Simulation summary

Cs2Rb2Br3I in Cmmm was studied in BEEF-vdW, where its formation enthalpy equals -1.9 eV/atom.
Within MACE-MPA-0 (machine-learned potential), EuCu2Sn2 in C2/m is found to have a formation enthalpy of -0.4 eV/atom.
Within DFT (PBEsol), BaLuF5 in P4/mmm is found to have a formation enthalpy of -4.0 eV/atom.
Sr2CaPbTe4 in P2/m was studied in PET-OMAD-S (machine-learned potential), where its formation enthalpy equals -1.4 eV/atom.
ScAgPb in F-43m was studied in rSCAN (remark: doubtful: it includes the strain energy of another functional's geometry), where its formation enthalpy equals -0.3 eV/atom.
Within AM05, LaGaSe2 in P2_1 is found to have a formation enthalpy of -1.4 eV/atom.
Within DFT (PBEsol), Al2TaNbO8 in Immm is found to have a formation enthalpy of -2.9 eV/atom.
Within PET-OMAD-S (machine-learned potential), Sr2SSe in R3m is found to have a formation enthalpy of -2.1 eV/atom.
CaAlYZn in P4mm was studied in DFT-LDA, where its formation enthalpy equals -0.3 eV/atom.
Within PET-MAD-S 1.6 (machine-learned potential), MgCdSeS in I4_1md is found to have a formation enthalpy of -1.1 eV/atom.
Within hybrid DFT (HSE06), La3In2Al in P-3m1 is found to have a formation enthalpy of -0.6 eV/atom.
Within PET-OMat-S (machine-learned potential), NiAu5Sn6 in R-3 is found to have a formation enthalpy of -0.2 eV/atom.
In experiments on GeSe (Pnma), the formation enthalpy is -50.3 kJ/mol (298.15 K, fluorine combustion calorimetry). α-GeSe was studied in rVV10, where its formation enthalpy equals -0.3 eV/atom.
Within DFT (PBEsol), BiNbO4 in Cm is found to have a formation enthalpy of -2.1 eV/atom.
SrH2S2 in P-3m1 was studied in DFT (r2SCAN) (remark: doubtful: it includes the strain energy of another functional's geometry), where its formation enthalpy equals -1.1 eV/atom.
In4N3Sb in R3m was studied in hybrid DFT (HSE06), where its formation enthalpy equals 0.2 eV/atom.